DFT results

* pristine (010) facet of Pnma NiSi (smallest lattice constant b), Cl atom (bonded to Si of the surface) of reacted SiMe2Cl2 (split into C2H6ClSi (on Ni and Si) and Cl (on Si)), θ = 0.89 nm⁻²: PBEsol ΔSCF on r²SCAN+rVV10 geometries (remark: not checked against measurements; the thin slab distorts; the surface is metastable, as it has a lower form; other products may be lower) core-level Cl 2p3/2 binding-energy shift (relative to Cl bonded to Si in gaseous SiMe2Cl2, after adding the adsorbate-free surface's work function) -2.28 eV
* HfO2 (amorphous, 6.7 surface OH per nm²), Cl atom (bonded to Mo; one of 2 alike) of intact adsorbed MoOCl4, θ = 0.84 nm⁻²: HSE06 ΔSCF on r²SCAN+rVV10 geometries (remark: not checked against measurements; one small patch, and a learned potential made the glass; at best metastable, as a reacted form is lower; a bond of the surface opens; less sure, as electrons probably drifted into a level that the hole pulls down) Cl 2p3/2 core-level shift (CLS) from the line of Cl bound to Mo in gas-phase MoOCl4 -2.44 eV
* hydroxyl-terminated α-Al2O3(0001) at a bridging OH coverage of 15.3 nm⁻², Cl atom (in Cl3Zr; bonded to Zr; accepting an H bond from O; Cl-Zr 2.46 Å) of the adsorbed product of the step O-H* + ZrCl4 → O-ZrCl3* + HCl, θ = 0.73 nm⁻²: PBEsol ΔSCF on r²SCAN+rVV10 geometries (remark: not checked against measurements; the product may have lower forms) Cl 2p3/2 core-level shift (CLS) from the line of Cl bound to Zr in gas-phase ZrCl4 -3.57 eV
* InGaZnO4 (amorphous, 6.9 surface OH per nm²), Cl atom (bonded to In of the surface; accepting an H bond from O) of reacted SiMe3Cl (split into C3H9Si (on O) and Cl (on In)), θ = 0.86 nm⁻²: r²SCAN ΔSCF on r²SCAN+rVV10 geometries (remark: not checked against measurements; one small patch, and a learned potential made the glass; the surface is metastable, as it has a lower form; other products may be lower) core-level shift (CLS) of Cl 2p3/2 with respect to Cl bound to Si in the free chlorotrimethylsilane molecule -1.74 eV, initial-state part of the Cl 2p3/2 shift (relative to Cl bonded to Si in gaseous SiMe3Cl) -0.27 eV, final-state (screening) part of the Cl 2p3/2 shift (relative to Cl bonded to Si in gaseous SiMe3Cl) -1.47 eV
* bare (111)-oriented iridium surface, Cl atom (in Cl2Si; bonded to Si, and to Ir of the surface) of reacted Si2Cl6 (split into Cl2Si (on Ir), Cl3Si (on Ir) and Cl (on Ir)), θ = 0.98 nm⁻²: PBEsol ΔSCF on r²SCAN+rVV10 geometries (remark: not checked against measurements; other products may be lower) Cl 2p3/2 binding energy shift relative to Cl bonded to Si in gas-phase Si2Cl6 (work function of the adsorbate-free surface added) -1.97 eV
* bare (0001)-oriented β-Si3N4 surface, Cl atom (bonded to H, and to Si of the surface) of intact adsorbed HCl, θ = 0.67 nm⁻²: r²SCAN ΔSCF on r²SCAN+rVV10 geometries (remark: not checked against measurements; the surface is metastable, as it has a lower form; at best metastable, as a reacted form is lower) Cl 2p3/2 core-level shift (CLS) from the line of Cl bound to H in gas-phase HCl 0.35 eV, initial-state component of the Cl 2p3/2 binding energy shift with respect to Cl bound to H in gaseous HCl 2.60 eV, final-state component ΔE_final of the Cl 2p3/2 shift from Cl bonded to H in HCl gas -2.25 eV
* bare Ru(0001), Cl atom (bonded to Mo) of intact adsorbed MoCl5, coverage 0.99 per nm²: RPBE ΔSCF on r²SCAN+rVV10 geometries (remark: not checked against measurements; a charge-transfer final state, so the main line may lie higher) Cl 2p3/2 binding energy shift relative to Cl bonded to H in gas-phase HCl (work function of the adsorbate-free surface added) -5.19 eV
* bare CoSi2(111) slab whose topmost trilayer is Si–Co–Si, Cl atom (bonded to B, and to Si of the surface; one of 3 alike) of intact adsorbed BCl3, θ = 0.91 nm⁻²: PBEsol ΔSCF on r²SCAN+rVV10 geometries (remark: not checked against measurements; at best metastable, as a reacted form is lower) Cl 2p3/2 binding energy shift relative to Cl bonded to B in gas-phase BCl3 (work function of the adsorbate-free surface added) -2.25 eV